Computed values

## transition state of the gas-phase oxygen transfer MoOF4 + CO → MoF4 + CO2, singlet path
ωB97X-D3(BJ) results
remark: spin-contaminated
breaking Mo–O bond length: 1.77 Å
Mo–O Mayer BO (bond being broken): 1.25
incipient C–O bond distance: 1.60 Å
MBO(C···O) for the bond being formed: 0.59

## gas-phase reaction MoOF4 + Si(OH)(OSiH3)3 → MoO(OH)F3 + SiF(OSiH3)3, second reactant: a molecular model of a lone silanol; surface modeled: silica
ωB97X-D3(BJ) results
Mo-O bond length in the first product (bond formed by the reaction): 1.85 Å
Mayer bond order (MBO) of the newly formed Mo–O bond in the first product: 1.08
Hirshfeld charge of Mo in the first product: 1.10 e
d(Si–F) of the new bond in the second product: 1.58 Å
Mayer bond order of the new Si-F bond in the second product: 1.22
Hirshfeld charge of the reaction-site Si atom in the second product: 0.63 e

## gas-phase ligand exchange MoO2(acac)2 + Si2H6 → MoH(O)2(acac) + CH3C(O)CHC(CH3)OSiH2SiH3, acac: acetylacetonate
ωB97X-D3(BJ) results
r(Mo–O) of the reacting bond in the first reactant: 2.00 Å
Mo–O Mayer bond order in the first reactant (reacting bond): 0.95
Mo Hirshfeld charge (first reactant): 0.93 e
d(Si–H) of the reacting bond in the second reactant: 1.49 Å
Mayer bond order of the reacting Si-H bond in the second reactant: 0.95
Hirshfeld charge of the reacting Si atom in the second reactant: 0.2 e

## gaseous Mo(O2CH)3, name: tris(formato)molybdenum
ωB97X-D3(BJ) results
molybdenum–oxygen distance (centre to ligand): 2.141 Å
narrowest O–Mo–O angle: 61 degrees
largest ∠O–Mo–O: 163 degrees

## gaseous Mo(O)HCl⁻, doublet, anion of: chlorohydridooxomolybdenum
ωB97X-D3(BJ) results
distance between the molybdenum and oxygen atoms: 1.665 Å
distance between the molybdenum and hydrogen atoms: 1.760 Å
distance between the molybdenum and chlorine atoms: 2.354 Å
bond angle ∠(Cl–Mo–H): 123 degrees
bond angle ∠(Cl–Mo–O): 125 degrees
bond angle ∠(H–Mo–O): 111 degrees

## gaseous MoO2Cl2(NH2Me)
PBE0-D3(BJ) results
Mo-O bond distance, center to ligand: 1.673 Å
closest Mo-Cl separation between the central atom and its ligands: 2.280 Å
longest molybdenum-chlorine distance from centre to ligand: 2.345 Å
Mo-N bond distance, center to ligand: 2.285 Å
q_IAO of the central Mo: 1.59 e
QTAIM atomic charge q(Mo) at the central atom: 2.53 e

## the gas-phase oxygen transfer MoO2(acac)2 + CO → MoO(acac)2 + CO2, acac: acetylacetonate
ωB97X-D3(BJ) results
r(Mo–O) of the reacting bond in the first reactant: 1.67 Å
Mo–O Mayer bond order in the first reactant (reacting bond): 2.04
Mo Hirshfeld charge (first reactant): 0.93 e

## the gas-phase oxygen transfer MoO2F2 + CO → MoOF2 + CO2
ωB97X-D3(BJ) results
r(Mo–O) of the reacting bond in the first reactant: 1.66 Å
Mo–O Mayer bond order in the first reactant (reacting bond): 1.96
Mo Hirshfeld charge (first reactant): 1.10 e

## gas-phase reaction MoH2Cp2 + C6H5OH → MoH(OC6H5)Cp2 + H2, second reactant: a molecular model of a phenolic hydroxyl; surface modeled: an oxidised carbon mask, or a resist
ωB97X-D3(BJ) results
Mo-O bond length in the first product (bond formed by the reaction): 2.07 Å
Mayer bond order (MBO) of the newly formed Mo–O bond in the first product: 0.65
Hirshfeld charge of Mo in the first product: 0.49 e
new H-H bond length (product 2): 0.76 Å
Mayer bond order between the two newly bonded H atoms of the second product: 1.00

## gaseous MoOCl(NEtMe), name: chloro(ethylmethylamido)oxomolybdenum
ωB97X-D3(BJ) results
remark: a ground state's spin is unsure
distance between the molybdenum and oxygen atoms: 1.659 Å
distance between the molybdenum and chlorine atoms: 2.303 Å
distance between the molybdenum and nitrogen atoms: 1.928 Å
bond angle ∠(Cl–Mo–N): 114 degrees
bond angle ∠(Cl–Mo–O): 119 degrees
bond angle ∠(N–Mo–O): 124 degrees

## gaseous Mo(OMe), name: methoxomolybdenum
ωB97X-D3(BJ) results
distance between the molybdenum and oxygen atoms: 1.914 Å

## the third transition state in the aqueous cleavage of the Mo-O bond of MoO2(OH)-OMoO2OH (a cluster model of MoO3) by acetic acid, 3 further explicit waters, etchant at 1 mol/L, a path on which the metal first binds the new group; at this point: H transfer
B3LYP-D4/C-PCM results
Mo–O distance to the leaving group: 2.264 Å
magnitude of the unstable-mode frequency: 689 cm^-1

## gaseous Mo(OMe)⁻, quintet, anion of: methoxomolybdenum
ωB97X-D3(BJ) results
distance between the molybdenum and oxygen atoms: 1.971 Å

## gaseous Mo(OMe)4, name: tetramethoxomolybdenum
ωB97X-D3(BJ) results
remark: a ground state's spin is unsure
molybdenum–oxygen distance (centre to ligand): 1.860 Å
narrowest O–Mo–O angle: 95 degrees
largest ∠O–Mo–O: 142 degrees

## gas-phase reaction MoOCl4 + Si(OSiH3)3 → MoCl4 + Si(O)(OSiH3)3, second reactant: a molecular model of an E′ centre, which is a threefold Si with an unpaired electron; surface modeled: silica
ωB97X-D3(BJ) results
r(Mo–O) of the reacting bond in the first reactant: 1.63 Å
Mo–O Mayer bond order in the first reactant (reacting bond): 2.14
Mo Hirshfeld charge (first reactant): 0.82 e

## gaseous MoOBr⁺, triplet, cation of: bromooxomolybdenum
ωB97X-D3(BJ) results
distance between the molybdenum and oxygen atoms: 1.610 Å
distance between the molybdenum and bromine atoms: 2.337 Å
bond angle ∠(Br–Mo–O): 118 degrees

## gaseous MoO2H2
PBE0-D3(BJ) results
Mo-O bond distance, center to ligand: 1.660 Å
Mo-H bond distance, center to ligand: 1.718 Å
q_IAO of the central Mo: 1.46 e
QTAIM atomic charge q(Mo) at the central atom: 2.28 e

## gaseous MoOFCl, name: chlorofluorooxomolybdenum
ωB97X-D3(BJ) results
distance between the molybdenum and oxygen atoms: 1.644 Å
distance between the molybdenum and fluorine atoms: 1.873 Å
distance between the molybdenum and chlorine atoms: 2.271 Å
bond angle ∠(Cl–Mo–F): 118 degrees
bond angle ∠(Cl–Mo–O): 118 degrees
bond angle ∠(F–Mo–O): 125 degrees

## the transition state of the gas-phase oxygen transfer MoO2(acac)2 + CO → MoO(acac)2 + CO2, singlet path; acac: acetylacetonate
ωB97X-D3(BJ) results
remark: spin-contaminated
breaking Mo–O bond length: 1.81 Å
Mo–O Mayer BO (bond being broken): 1.25
incipient C–O bond distance: 1.67 Å
MBO(C···O) for the bond being formed: 0.51

## gaseous MoO2F2
PBE0-D3(BJ) results
Mo-O bond distance, center to ligand: 1.660 Å
Mo-F bond distance, center to ligand: 1.838 Å
q_IAO of the central Mo: 1.96 e
QTAIM atomic charge q(Mo) at the central atom: 2.80 e

## gaseous MoO2H, name: hydridodioxomolybdenum
ωB97X-D3(BJ) results
molybdenum–oxygen distance (centre to ligand): 1.670 Å
distance between the molybdenum and hydrogen atoms: 1.719 Å
bond angle ∠(H–Mo–O): 108 degrees
O–Mo–O interatomic angle: 112 degrees

## gaseous Mo(dmae)⁻, quintet, rearranged, anion of: (2-dimethylaminoethoxo)molybdenum
ωB97X-D3(BJ) results
remark: a ground state's spin is unsure
distance between the molybdenum and oxygen atoms: 1.979 Å
distance between the molybdenum and nitrogen atoms: 4.617 Å

## gaseous Mo(O)H2⁻, doublet, anion of: dihydridooxomolybdenum
ωB97X-D3(BJ) results
remark: a ground state's spin is unsure
distance between the molybdenum and oxygen atoms: 1.671 Å
molybdenum–hydrogen distance (centre to ligand): 1.786 Å
H–Mo–H interatomic angle: 128 degrees
bond angle ∠(H–Mo–O): 116 degrees

## gas-phase reaction Mo(MeCp)(CO)2(NO) + Si(OH)4 → Mo(OSi(OH)3)(CO)2(NO) + MeCpH, second reactant: a molecular model of a silanol, in a model with no Si-H; surface modeled: silica; MeCpH: 1-methylcyclopentadiene
ωB97X-D3(BJ) results
remark: the new group bends back onto the metal, which a surface may not allow
Mo-O bond length in the first product (bond formed by the reaction): 2.05 Å
Mayer bond order (MBO) of the newly formed Mo–O bond in the first product: 0.55
Hirshfeld charge of Mo in the first product: 0.50 e